Within r²SCAN+rVV10, the band of the As-H stretch of AsH2 bonded to Si (2 modes per cell) at the reacting site after the step AsH3(g) → AsH2* + H* (at the two atoms of one dimer (bare Si and bare Si)) on clean 2×1-reconstructed Si(001) surface (A_cell = 2.4 nm²) (remark: the product may have lower forms) is found to have an average interatomic distance in the bonds that stretch of 1.526 Å and a bond-parallel Cartesian force constant k∥ between the two bonded atoms of 16.2 eV/Å².
The C interstitial in zinc-blende Si0.5Ge0.5 (ordered alloy host, Cs-symmetric defect with charge -1) was studied in RPBE at r²SCAN's lattice, where its mean bond length d_C–Si from the defect C to its 2 nearest Si atoms (64-atom host supercell, 1×1×1 k-mesh) equals 1.781 Å.
Ni incorporated on the Ge sublattice in orthorhombic germanium selenide was studied in DD-RSH-CAM, where its shortest Ni–Se bond length, q = 0 equals 2.42 Å and its off-center displacement of Ni (charge state 0) equals 0.35 Å.
Within r²SCAN ΔSCF on r²SCAN+rVV10 geometries, an N atom (in H6NSi3; bonded to 3 Si) of reacted trisilylamine (split into H6NSi3 (on Mo and O) and 3 × H (on Mo)) on p(2×1)-O/Mo(110) (0.5 ML, threefold hollow) (surface coverage 0.89 nm⁻²) (remark: not checked against measurements; other products may be lower) is found to have a XPS chemical shift of N 1s vs. N bonded to 3 Si in SiH3(NSi2H6)(g) (adsorbate-free surface work function added) of -1.16 eV, an initial-state contribution to ΔCEBE(N 1s) w.r.t. N bonded to 3 Si in an isolated SiH3(NSi2H6) molecule, with the work function φ of the adsorbate-free slab added of 0.94 eV and a N 1s binding-energy shift due to final-state effects, relative to nitrogen bonded to 3 silicon atoms in gaseous SiH3(NSi2H6), after adding the work function of the surface without adsorbates of -2.10 eV.
wurtzite AlN co-doped with In (16.7% of cation sites) and Gd (16.7% of cation sites) (unstressed, disorder represented by a single Al32In8Gd8N48 quasirandom cell) was studied in PBEsol, where its ε⊥^S (static, E ⊥ c) equals 10.54 and its εzz (static, z ∥ c) at constant strain equals 12.55.
atomic chlorine adsorbed on the clean (0001) facet of Ti (coverage of 0.84 nm⁻²) was studied in r²SCAN+rVV10 (remark: the slab's magnetism is unchecked; the slab's magnetism is probably much exaggerated; some Bader basins are ill defined), where its adsorbate net charge from Bader analysis equals -0.80 e.
a wurtzite-phase GaN (0001) layer between two grounded N-terminated TaN (111) contacts (8 cation monolayers, single-domain state, abrupt contacts to rs-TaN strained onto the film) was studied in RPBE on r²SCAN+rVV10 geometries (remark: the same calculation in r2SCAN+rVV10 missed its lab check; an electrode reconstructed; includes any change in the interface's bonding), where its n-type SBH difference between polarization states (away from minus toward the electrode) equals 0.28 eV.
The initial uptake of bis(ethylcyclopentadienyl)ruthenium after the inhibitor acetylacetone (enol) (100 Pa; a layer with a one-molecule gap in each cell wherever it stays) on clean (100) face of TiN versus amorphous Si3N4 carrying 4.3 NH2 and 4.3 NH groups per square nanometer (under 10 Pa of precursor) was studied in transition-state theory on r²SCAN+rVV10 (no better than guessing on published processes) (remark: this method missed its lab check on sticking probabilities; first steps on ideal surfaces, not a film's selectivity; one patch of a glass that a learned potential made; the slab has a lower form; this approach missed its lab check on selectivity; uptake on Si3N4 is rough; uptake on TiN(100) is rough), where its log10 of the uptake rate on TiN(100) over that on Si3N4 at 150 °C equals 4.7, its log10 of the uptake rate on TiN(100) over that on Si3N4 at 250 °C equals 3.9 and its log10 of the uptake rate on TiN(100) over that on Si3N4 at 350 °C equals 3.4.
the gas-phase dissociative ionization e⁻ + Ta(iPr)F4 → Ta(iPr)F3⁺ (rearranged) + F + 2 e⁻ was studied in ωB97M-V//ωB97X-D3(BJ) (remark: not checked against measurements), where its thermochemical reaction threshold ΔE(0 K) equals 12.72 eV.
Within transition-state theory on r²SCAN+rVV10, the reaction O-H* + WCl5 → O-WCl4* + HCl at a full inhibitor layer of aniline (bound by aniline + OH* → C6H6N* + H2O; 4.5 per nm²), less one molecule per cell, on amorphous Al2O3 with 7.2 OH/nm² (10 Pa gas pressure, 1.11 nm² cell) (remark: not checked against measurements; a surface atom is drawn up, over an unknown barrier; an unconfirmed saddle; one patch of a glass that a learned potential made; the slab has a lower form; with estimated vibrations) is found to have a log₁₀ of the net reaction rate per surface site (s⁻¹) at 250 °C, side reactions ignored of -13.1, a log₁₀ of the net reaction rate per surface site (s⁻¹) at 400 °C, side reactions ignored of -10.3 and a log₁₀ of the net reaction rate per surface site (s⁻¹) at 550 °C, side reactions ignored of -8.5.
H loss from HN(CH3)2* to give N(CH3)2* and H* on the Si-terminated (10-11) facet of hexagonal-phase MoSi2 was studied in RPBE//rev-vdW-DF2, where its activation energy (Ea) relative to the adsorbed reactant state equals 0.85 eV and its transition-state energy referenced to the vapour-phase reactant equals 0.43 eV.
P incorporated on the N sublattice in beta-silicon nitride (N site, CN = 3 (Si), d_avg = 1.74 Å, M = 1 μB (q = -1), 0 μB (q = -2), metastable at q = -2) was studied in HISS (remark: one charge is never the lowest (negative U); such values missed their lab check), where its vertical photoionisation energy for electron release from charge state -2 equals 2.77 eV and its vertical emission energy for radiative hole capture at charge state -2 equals 3.86 eV.
dissociative electron attachment to gas-phase Si2H5 yielding SiH3SiH⁻ + H was studied in r²SCAN-D4//ωB97X-D3(BJ) (remark: not checked against measurements), where its thermochemical reaction threshold ΔE(0 K) equals 1.38 eV.
Re substituting for Mo in an isolated 2H-MoS2 monolayer biaxially stretched by 4% was studied in dielectric-dependent range-separated hybrid r²SCAN (remark: depends on the cell's size; such values missed their lab check), where its donor level (+/0) above Ev equals 0.97 eV, its donor level (+/0) below Ec equals 0.79 eV and its (+1/0) transition level referenced to vacuum equals -5.39 eV.
Within LC-ωPBE-D3(BJ)/SMD//B3LYP-D4, the aqueous cleavage of the Ti-O bond of Ti(OH)3-OTi(OH)3 (a cluster model of TiO2) by HBr (3 further explicit waters, etchant at 1 mol/L, its parts already together, a path on which the metal first binds the new group) (remark: this method missed its lab check; includes the metal's uptake of water; the metal may hold too few waters; forms with a further bridge, which can be much lower, were left out) is found to have a relative Gibbs energy of the pre-reactive complex (25 °C, separated reactants as zero) of -20.4 kJ/mol, a Gibbs free energy difference ΔG at 25 °C of transition state 1 (Ti-Br formation accompanied by H transfer) with respect to the sum of the isolated reactants of 31.1 kJ/mol, a ΔG of the intermediate vs. separated reactants (bond intact, new ligand other than H2O on the metal, 25 °C) of 7.7 kJ/mol, a Gibbs energy of the Ti–O cleavage transition state (TS2) at 25 °C measured from the reactants at infinite separation of 24.0 kJ/mol and a relative free energy of the product complex (PC) at 25 °C, with the sum of the isolated reactants set to zero of 17.0 kJ/mol.
Interstitial H in wurtzite AlN (P63mc) (charge 0, spin 1/2, about C3v symmetry) was studied in DD-PBE0 on HSE06 geometries (remark: this charge is never the stable one), where its total spin population on the Al atoms equals 0.07 electrons, its total spin population on the H atoms equals 0.54 electrons and its total spin population on the N atoms equals 0.39 electrons.